Computed values

Fe–Ta pair (neutral atoms, isolated), lowest electronic state found, the interaction energy over the bare nuclei's repulsion by scalar-relativistic r2SCAN (remark: not checked against measurements; lacks spin-orbit coupling, which matters here) -> screening function χ at an internuclear separation of 1 Å 0.00437, screening function χ at an internuclear separation of 1.1 Å 0.00274, screening function χ at an internuclear separation of 1.2 Å 0.00165, screening function χ at an internuclear separation of 1.3 Å 0.000933, screening function χ at an internuclear separation of 1.4 Å 0.000462, screening function χ at an internuclear separation of 1.5 Å 0.000167
Sr–Sb pair (neutral atoms, isolated), lowest electronic state found, the interaction energy over the bare nuclei's repulsion by scalar-relativistic r2SCAN (remark: not checked against measurements) -> screening function χ at an internuclear separation of 0.7 Å 0.0246, screening function χ at an internuclear separation of 0.8 Å 0.0170, screening function χ at an internuclear separation of 0.9 Å 0.0119, screening function χ at an internuclear separation of 1 Å 0.00865, screening function χ at an internuclear separation of 1.1 Å 0.00641, screening function χ at an internuclear separation of 1.2 Å 0.00481
Ti–Co pair (neutral atoms, isolated), lowest electronic state found, the interaction energy over the bare nuclei's repulsion by scalar-relativistic r2SCAN (remark: not checked against measurements) -> screening function χ at an internuclear separation of 0.5 Å 0.0622, screening function χ at an internuclear separation of 0.6 Å 0.0376, screening function χ at an internuclear separation of 0.7 Å 0.0232
an isolated pair of neutral Se and Sr atoms, lowest electronic state found, the interaction energy over the bare nuclei's repulsion by scalar-relativistic r2SCAN (remark: not checked against measurements) -> screening function χ at an internuclear separation of 0.3 Å 0.133, screening function χ at an internuclear separation of 0.35 Å 0.105, screening function χ at an internuclear separation of 0.4 Å 0.0832, screening function χ at an internuclear separation of 0.45 Å 0.0670, screening function χ at an internuclear separation of 0.5 Å 0.0553, screening function χ at an internuclear separation of 0.6 Å 0.0363
H–Na pair (neutral atoms, isolated), lowest electronic state found, the interaction energy over the bare nuclei's repulsion by scalar-relativistic r2SCAN (remark: not checked against measurements) -> screening function χ at an internuclear separation of 0.25 Å 0.287, screening function χ at an internuclear separation of 0.3 Å 0.228, screening function χ at an internuclear separation of 0.35 Å 0.183, screening function χ at an internuclear separation of 0.4 Å 0.149, screening function χ at an internuclear separation of 0.45 Å 0.124, screening function χ at an internuclear separation of 0.5 Å 0.105
an isolated pair of neutral Sr and Nb atoms, lowest electronic state found, the interaction energy over the bare nuclei's repulsion by scalar-relativistic r2SCAN (remark: not checked against measurements) -> screening function χ at an internuclear separation of 0.7 Å 0.0240, screening function χ at an internuclear separation of 0.8 Å 0.0173, screening function χ at an internuclear separation of 0.9 Å 0.0125, screening function χ at an internuclear separation of 1 Å 0.00898, screening function χ at an internuclear separation of 1.1 Å 0.00646, screening function χ at an internuclear separation of 1.2 Å 0.00460
an isolated pair of neutral Fe and Ag atoms, lowest electronic state found, the interaction energy over the bare nuclei's repulsion by scalar-relativistic r2SCAN (remark: not checked against measurements) -> screening function χ at an internuclear separation of 2.2 Å -0.000129
an isolated pair of neutral Si and Ga atoms, lowest electronic state found, the interaction energy over the bare nuclei's repulsion by scalar-relativistic r2SCAN (remark: not checked against measurements) -> screening function χ at an internuclear separation of 1.8 Å 5.56e-05, screening function χ at an internuclear separation of 2 Å -0.000540, screening function χ at an internuclear separation of 2.2 Å -0.000868
Sn–Bi pair (neutral atoms, isolated), lowest electronic state found, the interaction energy over the bare nuclei's repulsion by scalar-relativistic r2SCAN (remark: not checked against measurements; lacks spin-orbit coupling, which matters here) -> screening function χ at an internuclear separation of 1.2 Å 0.00303, screening function χ at an internuclear separation of 1.3 Å 0.00213, screening function χ at an internuclear separation of 1.4 Å 0.00150, screening function χ at an internuclear separation of 1.5 Å 0.00105, screening function χ at an internuclear separation of 1.6 Å 0.000728, screening function χ at an internuclear separation of 1.8 Å 0.000322
Si–La pair (neutral atoms, isolated), lowest electronic state found, the interaction energy over the bare nuclei's repulsion by scalar-relativistic r2SCAN (remark: not checked against measurements) -> screening function χ at an internuclear separation of 0.6 Å 0.0430, screening function χ at an internuclear separation of 0.7 Å 0.0301, screening function χ at an internuclear separation of 0.8 Å 0.0216, screening function χ at an internuclear separation of 0.9 Å 0.0163
Sb–I pair (neutral atoms, isolated), lowest electronic state found, the interaction energy over the bare nuclei's repulsion by scalar-relativistic r2SCAN (remark: not checked against measurements) -> screening function χ at an internuclear separation of 2.4 Å -0.000114
N–Ti pair (neutral atoms, isolated), lowest electronic state found, the interaction energy over the bare nuclei's repulsion by scalar-relativistic r2SCAN (remark: not checked against measurements) -> screening function χ at an internuclear separation of 0.35 Å 0.152, screening function χ at an internuclear separation of 0.4 Å 0.126, screening function χ at an internuclear separation of 0.45 Å 0.105, screening function χ at an internuclear separation of 0.5 Å 0.0873, screening function χ at an internuclear separation of 0.6 Å 0.0571
Kr–Te pair (neutral atoms, isolated), lowest electronic state found, the interaction energy over the bare nuclei's repulsion by scalar-relativistic r2SCAN (remark: not checked against measurements) -> screening function χ at an internuclear separation of 0.7 Å 0.0246, screening function χ at an internuclear separation of 0.8 Å 0.0171, screening function χ at an internuclear separation of 0.9 Å 0.0121, screening function χ at an internuclear separation of 1 Å 0.00874, screening function χ at an internuclear separation of 1.1 Å 0.00648, screening function χ at an internuclear separation of 1.2 Å 0.00485
He–S pair (neutral atoms, isolated), lowest electronic state found, the interaction energy over the bare nuclei's repulsion by scalar-relativistic r2SCAN (remark: not checked against measurements) -> screening function χ at an internuclear separation of 1.2 Å 0.00838, screening function χ at an internuclear separation of 1.3 Å 0.00707, screening function χ at an internuclear separation of 1.4 Å 0.00649, screening function χ at an internuclear separation of 1.5 Å 0.00637, screening function χ at an internuclear separation of 1.6 Å 0.00652, screening function χ at an internuclear separation of 1.8 Å 0.00423
Cr–Ga pair (neutral atoms, isolated), lowest electronic state found, the interaction energy over the bare nuclei's repulsion by scalar-relativistic r2SCAN (remark: not checked against measurements) -> screening function χ at an internuclear separation of 0.6 Å 0.0365, screening function χ at an internuclear separation of 0.7 Å 0.0249, screening function χ at an internuclear separation of 0.8 Å 0.0177, screening function χ at an internuclear separation of 0.9 Å 0.0126, screening function χ at an internuclear separation of 1 Å 0.00889, screening function χ at an internuclear separation of 1.1 Å 0.00625
an isolated pair of neutral H atoms, lowest electronic state found, the interaction energy over the bare nuclei's repulsion by scalar-relativistic r2SCAN (remark: not checked against measurements) -> screening function χ at an internuclear separation of 0.05 Å 0.823, screening function χ at an internuclear separation of 0.07 Å 0.755, screening function χ at an internuclear separation of 0.1 Å 0.658, screening function χ at an internuclear separation of 0.125 Å 0.582, screening function χ at an internuclear separation of 0.15 Å 0.510, screening function χ at an internuclear separation of 0.2 Å 0.381